DFT results

According to MACE-MPA-0 (machine-learned potential), tetragonal Zn-Cu compound Zn4Cu (No. 139) has an elastic stiffness coefficient c44 of 22.98 GPa, a Hill-averaged Poisson ratio of 0.360, a polycrystalline longitudinal elastic wave velocity v_l of 3.733 km s⁻¹, an isotropic aggregate V_S of 1.746 km s⁻¹ and a Debye temperature from elastic constants of 242.7 K.
According to MACE-MPA-0 (machine-learned potential), tetragonal ordered GaTe0.5Se0.5 (No. 99) has an elastic stiffness coefficient c44 of 12.44 GPa, a Hill-averaged Poisson ratio of 0.291, a polycrystalline longitudinal elastic wave velocity v_l of 3.321 km s⁻¹, an isotropic aggregate V_S of 1.802 km s⁻¹ and a Debye temperature from elastic constants of 205.2 K.
According to PBEsol, tetragonal V-Pd-Ga compound V2PdGa (No. 123) has an elastic stiffness coefficient c44 of 102.5 GPa, a ħω_p (directional average) of 5.353 eV, a ħω_p,ab of 5.797 eV, an ω_p ∥ c of 4.333 eV, a bulk resistivity × MFP, directional mean of 7.315 10⁻¹⁶ Ω m² and a basal-plane resistivity scaling figure of merit (ρ_0λ) of 6.101 10⁻¹⁶ Ω m².
According to PET-OMAD-S (machine-learned potential), tetragonal Mg-Rh-Cd compound Mg4RhCd (No. 123) (remark: doubtful: it relaxed to a cell whose proportions differ from the given one's by over 8%) has an elastic stiffness coefficient c44 of 55.93 GPa and a Hill-averaged Poisson ratio of 0.293.
According to SevenNet-l3i5 (machine-learned potential), tetragonal Cd5OS4 (No. 119) has an elastic stiffness coefficient c44 of 20.92 GPa, a Hill-averaged Poisson ratio of 0.381, a polycrystalline longitudinal elastic wave velocity v_l of 4.016 km s⁻¹, an isotropic aggregate V_S of 1.761 km s⁻¹ and a Debye temperature from elastic constants of 205.1 K.
According to PET-OMat-S (machine-learned potential), tetragonal ordered W0.5Mo2.5Pt (No. 115) has an elastic stiffness coefficient c44 of 54.74 GPa, a Hill-averaged Poisson ratio of 0.362, a polycrystalline longitudinal elastic wave velocity v_l of 5.047 km s⁻¹, an isotropic aggregate V_S of 2.346 km s⁻¹ and a Debye temperature from elastic constants of 314.0 K.
At the PET-OMat-S (machine-learned potential) level, tetragonal calcium copper gallium germanide CaCu2GaGe (No. 107) shows an elastic stiffness coefficient c44 of 19.96 GPa, a Hill-averaged Poisson ratio of 0.348, a polycrystalline longitudinal elastic wave velocity v_l of 4.278 km s⁻¹, an isotropic aggregate V_S of 2.064 km s⁻¹ and a Debye temperature from elastic constants of 263.9 K.
According to PET-MAD-S 1.6 (machine-learned potential), hexagonal HfSiC2 (No. 186) has an elastic stiffness coefficient c44 of 59.02 GPa, a Hill-averaged Poisson ratio of 0.294, a polycrystalline longitudinal elastic wave velocity v_l of 6.005 km s⁻¹, an isotropic aggregate V_S of 3.244 km s⁻¹ and a Debye temperature from elastic constants of 457.1 K.
According to PET-MAD-S 1.6 (machine-learned potential), rhombohedral In6AlAs6Sb (No. 160) has an elastic stiffness coefficient c44 of 21.34 GPa, a Hill-averaged Poisson ratio of 0.309, a Vickers hardness predicted by an empirical model of 3.616 GPa, a polycrystalline longitudinal elastic wave velocity v_l of 4.019 km s⁻¹, an isotropic aggregate V_S of 2.113 km s⁻¹ and a Debye temperature from elastic constants of 230.4 K.
At the PET-OMat-S (machine-learned potential) level, tetragonal Ta-Ir compound Ta2Ir (No. 140) shows an elastic stiffness coefficient c44 of 65.21 GPa, a Hill-averaged Poisson ratio of 0.363, a polycrystalline longitudinal elastic wave velocity v_l of 4.344 km s⁻¹, an isotropic aggregate V_S of 2.012 km s⁻¹ and a Debye temperature from elastic constants of 259.1 K.
At the PET-OMat-S (machine-learned potential) level, Pt2AuCu (P4/mmm) shows an elastic stiffness coefficient c44 of 47.18 GPa, a Hill-averaged Poisson ratio of 0.400, a polycrystalline longitudinal elastic wave velocity v_l of 3.586 km s⁻¹, an isotropic aggregate V_S of 1.464 km s⁻¹ and a Debye temperature from elastic constants of 198.5 K.
At the HSE06 level, tetragonal ordered In0.5Al0.25Ga0.25S (No. 121) shows an elastic stiffness coefficient c44 of 25.98 GPa, a Hill-averaged Poisson ratio of 0.218, a polycrystalline longitudinal elastic wave velocity v_l of 4.187 km s⁻¹, an isotropic aggregate V_S of 2.515 km s⁻¹ and a Debye temperature from elastic constants of 291.2 K.
According to r2SCAN, tetragonal rubidium silver niobium oxide Rb2AgNbO4 (No. 121) has an elastic stiffness coefficient c44 of -8.10 GPa.
At the PET-OMAD-S (machine-learned potential) level, Sc3In2GaN6 (P-3m1) shows an elastic stiffness coefficient c44 of 74.43 GPa, a Hill-averaged Poisson ratio of 0.299, a polycrystalline longitudinal elastic wave velocity v_l of 7.032 km s⁻¹, an isotropic aggregate V_S of 3.765 km s⁻¹ and a Debye temperature from elastic constants of 557.5 K.
At the PET-OMat-S (machine-learned potential) level, tetragonal Nb-Ir-Co compound NbIrCo2 (No. 123) shows an elastic stiffness coefficient c44 of 174.9 GPa, a Hill-averaged Poisson ratio of 0.257, a polycrystalline longitudinal elastic wave velocity v_l of 5.836 km s⁻¹, an isotropic aggregate V_S of 3.337 km s⁻¹ and a Debye temperature from elastic constants of 467.1 K.
At the PET-OMat-S (machine-learned potential) level, tetragonal ordered AlP0.75As0.25 (No. 115) shows an elastic stiffness coefficient c44 of 57.75 GPa, a Hill-averaged Poisson ratio of 0.259, a Vickers hardness predicted by an empirical model of 6.797 GPa, a polycrystalline longitudinal elastic wave velocity v_l of 7.212 km s⁻¹, an isotropic aggregate V_S of 4.113 km s⁻¹ and a Debye temperature from elastic constants of 489.3 K.
At the SevenNet-l3i5 (machine-learned potential) level, trigonal lithium strontium oxide Li2SrO2 (No. 164) shows an elastic stiffness coefficient c44 of 53.69 GPa, a Hill-averaged Poisson ratio of 0.228, a polycrystalline longitudinal elastic wave velocity v_l of 6.136 km s⁻¹, an isotropic aggregate V_S of 3.644 km s⁻¹ and a Debye temperature from elastic constants of 519.4 K.
At the LDA level, cubic Ba-Sr-Au-Bi compound BaSrAuBi (No. 216) shows an elastic stiffness coefficient c44 of 14.82 GPa, a Hill-averaged Poisson ratio of 0.310, a polycrystalline longitudinal elastic wave velocity v_l of 2.828 km s⁻¹, an isotropic aggregate V_S of 1.483 km s⁻¹ and a Debye temperature from elastic constants of 156.7 K.
At the MACE-MPA-0 (machine-learned potential) level, tetragonal RbK4CuO2S (No. 123) shows an elastic stiffness coefficient c44 of 3.16 GPa, a Hill-averaged Poisson ratio of 0.334, a polycrystalline longitudinal elastic wave velocity v_l of 3.666 km s⁻¹, an isotropic aggregate V_S of 1.832 km s⁻¹ and a Debye temperature from elastic constants of 201.7 K.
At the PBEsol level, rhombohedral SrSb2SnO6 (No. 146) shows an elastic stiffness coefficient c44 of 17.11 GPa, a highest zone-center phonon frequency of the computed cell of 652.9 cm⁻¹, a Hill-averaged Poisson ratio of 0.227, a polycrystalline longitudinal elastic wave velocity v_l of 3.131 km s⁻¹, an isotropic aggregate V_S of 1.861 km s⁻¹ and a Debye temperature from elastic constants of 238.7 K.
At the HSE06 level, tetragonal Zr-Ag-Cu compound ZrAgCu (No. 107) shows an elastic stiffness coefficient c44 of 55.35 GPa and a Hill-averaged Poisson ratio of 0.371.
According to PET-OMAD-S (machine-learned potential), Ga3Al2N4P (R3m) has an elastic stiffness coefficient c44 of 73.70 GPa, a Hill-averaged Poisson ratio of 0.284, a Vickers hardness predicted by an empirical model of 11.69 GPa, a polycrystalline longitudinal elastic wave velocity v_l of 7.403 km s⁻¹, an isotropic aggregate V_S of 4.066 km s⁻¹ and a Debye temperature from elastic constants of 582.8 K.
According to rigid-ion Morse (force field), tetragonal magnesium zinc oxide Mg6ZnO7 (No. 139) has an elastic stiffness coefficient c44 of 107.4 GPa, a Hill-averaged Poisson ratio of 0.250, a polycrystalline longitudinal elastic wave velocity v_l of 8.710 km s⁻¹, an isotropic aggregate V_S of 5.026 km s⁻¹ and a Debye temperature from elastic constants of 785.5 K.
At the MACE-MPA-0 (machine-learned potential) level, rhombohedral In6AlP6Sb (No. 160) shows an elastic stiffness coefficient c44 of 22.19 GPa, a Hill-averaged Poisson ratio of 0.326, a Vickers hardness predicted by an empirical model of 3.892 GPa, a polycrystalline longitudinal elastic wave velocity v_l of 4.697 km s⁻¹, an isotropic aggregate V_S of 2.388 km s⁻¹ and a Debye temperature from elastic constants of 266.1 K.
At the PET-MAD-S 1.6 (machine-learned potential) level, Na2TiF6 (P-31m) shows an elastic stiffness coefficient c44 of 38.55 GPa, a Hill-averaged Poisson ratio of 0.281, a polycrystalline longitudinal elastic wave velocity v_l of 5.292 km s⁻¹, an isotropic aggregate V_S of 2.922 km s⁻¹ and a Debye temperature from elastic constants of 415.8 K.
At the PBEsol level, rhombohedral LiRuAs2O6 (No. 146) (remark: not the ground state) shows an elastic stiffness coefficient c44 of 4.49 GPa, a maximum site-projected spin moment of 1.530 Bohr magnetons and a Hill-averaged Poisson ratio of 0.336.
At the PBEsol level, hexagonal Zr-Rh-Au-Al compound Zr3Rh2AuAl3 (No. 189) shows an elastic stiffness coefficient c44 of 85.38 GPa, a Hill-averaged Poisson ratio of 0.326, a polycrystalline longitudinal elastic wave velocity v_l of 5.412 km s⁻¹, an isotropic aggregate V_S of 2.752 km s⁻¹ and a Debye temperature from elastic constants of 354.8 K.
At the PET-OMat-S (machine-learned potential) level, hexagonal Hf4AuC2P (No. 187) shows an elastic stiffness coefficient c44 of 85.19 GPa, a Hill-averaged Poisson ratio of 0.280, a polycrystalline longitudinal elastic wave velocity v_l of 4.729 km s⁻¹, an isotropic aggregate V_S of 2.615 km s⁻¹ and a Debye temperature from elastic constants of 345.1 K.
According to LDA, rhombohedral yttrium gold selenide YAuSe2 (No. 166) has an elastic stiffness coefficient c44 of -5.43 GPa.
At the PBEsol level, rhombohedral sodium iron sulfide NaFeS3 (No. 148) shows an elastic stiffness coefficient c44 of 6.48 GPa, a Hill-averaged Poisson ratio of 0.382, a polycrystalline longitudinal elastic wave velocity v_l of 4.161 km s⁻¹, an isotropic aggregate V_S of 1.818 km s⁻¹ and a Debye temperature from elastic constants of 230.8 K.
At the PET-MAD-S 1.6 (machine-learned potential) level, Cs2PbF6 (P-3m1) shows an elastic stiffness coefficient c44 of 14.18 GPa, a Hill-averaged Poisson ratio of 0.268, a polycrystalline longitudinal elastic wave velocity v_l of 2.617 km s⁻¹, an isotropic aggregate V_S of 1.473 km s⁻¹ and a Debye temperature from elastic constants of 180.1 K.
According to MACE-MPA-0 (machine-learned potential), MgLa3Y2 (P4/mmm) has an elastic stiffness coefficient c44 of 30.33 GPa, a Hill-averaged Poisson ratio of 0.276, a polycrystalline longitudinal elastic wave velocity v_l of 3.278 km s⁻¹, an isotropic aggregate V_S of 1.824 km s⁻¹ and a Debye temperature from elastic constants of 186.9 K.